First-principles data

Within rSCAN, ordered AlP0.5Sb0.5 in P3m1, No. 156 is found to have a computed band gap of 0.65 eV.

Within GW (G₀W₀@PBE), zinc-blende SnC in F-43m is found to have a computed band gap of 1.30 eV.

antifluorite Li2S in Fm-3m was studied in GW (G₀W₀@PBE), where its computed band gap equals 5.00 eV.

Within PBE, C2SiTa in P-6m2, No. 187 is found to have a computed band gap of 0.00 eV.